Simulation summary

## wurtzite AlN (space group P63mc), K on Al's site, charge +1, spin 3/2, about C3v symmetry
DFT-HSE06 results
remark: a state with opposed spins is lower; the ground state is unsure
net spin magnetization summed over all Al sites: 0.01 electrons
net spin magnetization summed over all K sites: 0.13 electrons
net spin magnetization summed over all N sites: 2.86 electrons

## α-Al₂O₃ (space group R-3c, #167), Tc_Al, charge state +3, total spin 1/2, approximate point group C1
DD-PBE0 on HSE06 geometries results
net spin magnetization summed over all Al sites: 0.02 electrons
net spin magnetization summed over all O sites: 0.20 electrons
net spin magnetization summed over all Tc sites: 0.78 electrons

## 3C-SiC, B_Si-Al_Si complex, 3C structure, spin-1/2 center with net charge -1 and roughly Cs symmetry
r2SCAN on HSE06 geometries results
net spin magnetization summed over all Al sites: 0.06 electrons
net spin magnetization summed over all B sites: 0.00 electrons
net spin magnetization summed over all C sites: 0.91 electrons
net spin magnetization summed over all Si sites: 0.03 electrons

## Hf1 O4 Zr1 (space group Pc, #7), Hᵢ-Al_Zr complex, polar orthorhombic phase, alternating Hf/Zr (001) layers, charge state +1, S = 1/2, approximately C1 symmetry
PBEsol on HSE06 geometries results
remark: a lower, rearranged state exists
net spin magnetization summed over all Al sites: 0.00 electrons
net spin magnetization summed over all H sites: 0.00 electrons
net spin magnetization summed over all Hf sites: -0.01 electrons
net spin magnetization summed over all O sites: 1.02 electrons
net spin magnetization summed over all Zr sites: -0.01 electrons

## Ga1 In1 O4 Zn1 (space group P2/m, #10), Li_Zn-Al_Zn complex, row-ordered Ga/Zn, q = +1, S = 1/2, approximately C1 symmetry
PBEsol on HSE06 geometries results
net spin magnetization summed over all Al sites: 0.00 electrons
net spin magnetization summed over all Ga sites: -0.01 electrons
net spin magnetization summed over all In sites: 0.00 electrons
net spin magnetization summed over all Li sites: 0.00 electrons
net spin magnetization summed over all O sites: 0.97 electrons
net spin magnetization summed over all Zn sites: 0.05 electrons

## β-Ga₂O₃ (space group C2/m, #12), Fe_Ga-Al_Ga complex, charge +1, spin 2, on the Ga site with 6 O at a mean 2.00 Å and the Ga site with 6 O at a mean 2.00 Å, about C1 symmetry
r2SCAN on HSE06 geometries results
remark: the ground state is unsure
net spin magnetization summed over all Al sites: 0.00 electrons
net spin magnetization summed over all Fe sites: 3.45 electrons
net spin magnetization summed over all Ga sites: 0.04 electrons
net spin magnetization summed over all O sites: 0.51 electrons

## Hf1 O4 Si1 (space group I4₁/amd, #141), P_Si-Al_Si complex, charge state -1, total spin 1/2, approximate point group C1
PBEsol on HSE06 geometries results
remark: this charge is never the stable one
net spin magnetization summed over all Al sites: 0.00 electrons
net spin magnetization summed over all Hf sites: 0.07 electrons
net spin magnetization summed over all O sites: 0.48 electrons
net spin magnetization summed over all P sites: 0.44 electrons
net spin magnetization summed over all Si sites: 0.01 electrons

## alpha-quartz SiO₂, Liᵢ-Al_Si complex, charge state +1, total spin 1/2, approximate point group C1
DFT-HSE06 results
remark: HSE06, which gave the structure, may spread the hole too far
net spin magnetization summed over all Al sites: -0.01 electrons
net spin magnetization summed over all Li sites: 0.00 electrons
net spin magnetization summed over all O sites: 1.02 electrons
net spin magnetization summed over all Si sites: -0.02 electrons

## cubic Y₂O₃, Ge_Y-Al_Y complex, S = 1/2 center of charge 0 and roughly C1 symmetry, on one Y site coordinated by 6 O at 2.28 Å on average and another by 6 O at 2.28 Å on average
DD-PBE0 on HSE06 geometries results
remark: this charge is never the stable one
net spin magnetization summed over all Al sites: 0.00 electrons
net spin magnetization summed over all Ge sites: 0.50 electrons
net spin magnetization summed over all O sites: 0.47 electrons
net spin magnetization summed over all Y sites: 0.03 electrons

## m-HfO₂, W_Hf-Al_Hf complex, charge state 0, total spin 1/2, approximate point group C1
DD-PBE0 on HSE06 geometries results
net spin magnetization summed over all Al sites: 0.00 electrons
net spin magnetization summed over all Hf sites: 0.04 electrons
net spin magnetization summed over all O sites: 0.22 electrons
net spin magnetization summed over all W sites: 0.74 electrons

## N2 O1 Si2 (space group Cmc2₁, #36), Al_Si-Al_Si complex, charge state +1, total spin 3/2, approximate point group C1
r2SCAN on HSE06 geometries results
net spin magnetization summed over all Al sites: -0.01 electrons
net spin magnetization summed over all N sites: 2.76 electrons
net spin magnetization summed over all O sites: 0.29 electrons
net spin magnetization summed over all Si sites: -0.03 electrons

## bixbyite In2O3 (space group Ia-3), Al on In's site next to Zn on In's site, charge 0, spin 1/2, on the In site with 6 O at a mean 2.18 Å and the In site with 6 O at a mean 2.19 Å, about C1 symmetry
PBEsol on HSE06 geometries results
remark: a lower, rearranged state exists
net spin magnetization summed over all Al sites: -0.01 electrons
net spin magnetization summed over all In sites: -0.01 electrons
net spin magnetization summed over all O sites: 1.00 electrons
net spin magnetization summed over all Zn sites: 0.01 electrons